Crystal & Symmetry & System & Theory & Electronic density of states near the Fermi level (within about 0.4 eV) [states/eV per atom] & Total magnetic moment per cell [μ_B] & Largest local magnetic moment (spin contribution) [μ_B] \\
\hline
orthorhombic Cu2FeGeSe4 & No. 42 & zinc on the copper site (Zn_Cu), substitution level 1/8 & DFT-PBEsol & 0.405 & 0.000 & 2.941 \\